DFT results

r²SCAN predicts that a (01-13) slab of Zr2TaC2N in P-3m1, No. 164 has a surface formation energy of 2.0 J/m^2.
r²SCAN predicts that the (10-11) surface of Cu3HfTa6O19 in P63/m (remark: perhaps lowered by a distortion) has a surface formation energy of 1.2 J/m^2.
r²SCAN predicts that a (110) slab of Hf5Pt2In4 in Pnma, No. 62 has a surface formation energy of 1.7 J/m^2.
r²SCAN gives a (10-10) slab of ScMoN2 in P6_3/mmc, No. 194 a surface formation energy of 1.2 J/m^2.
r2SCAN+rVV10 gives the (02-21) surface of In2Te in P-3m1 a surface formation energy of 0.4 J/m^2.
r²SCAN predicts that a (011) slab of Hf2ZnN in Cmcm, No. 63 has a surface formation energy of 2.0 J/m^2.
r²SCAN predicts that a (001) slab of BaSr3HfTiO8 in Amm2, No. 38 has a surface formation energy of 0.7 J/m^2.
r2SCAN+rVV10 gives a (110) slab of tetragonal TlInSe2 in I4/mcm, No. 140 a surface formation energy of 0.3 J/m^2.
r2SCAN+rVV10 gives the (100) surface of LiGaO2 in I41/amd a surface formation energy of 1.0 J/m^2.
r²SCAN gives the (101) surface of TiVSb4 in P4/mcc a surface formation energy of 0.8 J/m^2.
r²SCAN gives a (001) slab of RbRh2HgSn5 in I4/mcm, No. 140 (alt. termination) a surface formation energy of 0.3 J/m^2.
r2SCAN+rVV10 predicts that a (20-1) slab of HgIn4Te2Se in P2/m, No. 10 (remark: perhaps lowered by a distortion) has a surface formation energy of 0.5 J/m^2.
r²SCAN predicts that a (010) slab of Ir2Zn2Sb in Pcca, No. 54 has a surface formation energy of 1.0 J/m^2.
r2SCAN+rVV10 predicts that a (221) slab of OsAlSb in Cmce, No. 64 (remark: perhaps lowered by a distortion) has a surface formation energy of 1.1 J/m^2.
r²SCAN gives a (010) slab of AcPt2As2 in Pnma, No. 62 a surface formation energy of 0.8 J/m^2.
r²SCAN gives a (001) slab of Nd2Ni2Sn in Immm, No. 71 (treated as non-magnetic) a surface formation energy of 1.1 J/m^2.